Computed values

| Formula | Symmetry | Case | Theory | Remark | Result |
|---|---|---|---|---|---|
| VNbC2 | P-6m2 | - | GGA-PBE | - | net magnetization 0.15 μ_B/atom |
| ScInSe3 | P3m1 | atomically thin sheet, 1 layer | r²SCAN | doubtful | E_vac − E_VBM 4.98 eV |
| 1T-titanium diselenide | - | - | DFT-LDA | doubtful: it includes the strain energy of another functional's geometry | formation enthalpy -1.15 eV/atom |
| Pb6S5Se | P-3m1 | (10-10) slab, 7.3 Å film | GGA-PBEsol | - | calculated minimum direct band gap 0.965 eV |
| NbPSe | Immm | (100) slab, 6.9 Å film | GGA-PBEsol | - | avg. NN distance rNN 2.440 Å; slab thickness between the outermost nuclei 5.976 Å; shortest nearest-neighbor distance 2.199 Å |
| InAlO3 | R3c | (11-20) slab, 5.2 Å film | r²SCAN | - | EA 4.44 eV |
| TiTaRu2 | Fm-3m | (110) slab, 4.4 Å film | GGA-PBE | - | calculated electronic band gap 0.00 eV |
| CuSn4 | Ccce | (110) slab, 5.6 Å film | GGA-PBE | - | avg. NN distance rNN 2.717 Å; slab thickness between the outermost nuclei 4.574 Å; shortest nearest-neighbor distance 2.696 Å |
| ordered Cd0.5Zn0.5S | R3m | (11-20) slab, 9.9 Å film | r²SCAN | - | avg. NN distance rNN 2.351 Å; slab thickness between the outermost nuclei 8.548 Å; shortest nearest-neighbor distance 2.257 Å |
| LiTa2S4 | - | neutral S vacancy (6-fold site) in a sheet, 28-atom cell | RPBE | doubtful | workfunction 5.45 eV |
| Hf2SnS3O3 | - | atomically thin sheet | GGA-PBEsol | - | calculated electronic band gap 1.19 eV |
| Mg3ZnO4 | Pmm2 | neutral O vacancy (site 2 of 4), under +0.75% of biaxial strain in the (010) plane ({0001} on the underlying hexagonal axes), 32-atom cell, from the pure elements | MACE-MPA-0+D3(BJ) (machine-learned potential) | - | energy of formation 5.64 eV |